Computed values

At the WC level, Al2CuPS2 in I-4m2 shows an effective mass of electrons of 0.37 m₀.